At the r²SCAN level, FeNiSb4(10-1) in P2/m shows a surface energy σ of 0.93 J m-2. At the r²SCAN level, C8MoSc15 in P3m1 shows a shear modulus of elasticity of 37 GPa and a Young's modulus of 97 GPa. At the r2SCAN+rVV10 level, CdHg2Se3(101) in Cc shows a surface energy σ of 0.36 J m-2. At the r2SCAN+U level, Nd8MnCr7O24 in P-1 (remark: 4f moments left out) shows a maximum local moment m_max of 3.28 Bohr magnetons, a saturation magnetization of 0.03 T and an energy of the lowest non-ferromagnetic order relative to the ferromagnetic state of -36 meV per magnetic atom. At the r²SCAN level, calcium tungsten oxide (CaWO4) in C2/c shows a bulk modulus B of 93 GPa. As measured, CaWO4 (I41/a) has a bulk modulus of 78 GPa. At the r²SCAN level, LaPd2Al10 in Fmmm shows a bulk modulus B of 100 GPa. According to r²SCAN, Na2O4Pd3 in Immm has an ion-clamped dielectric constant (r²SCAN) of 7.84. At the r²SCAN level, Au4YZn6(20-21) in P-6m2 shows a surface energy σ of 0.95 J m-2.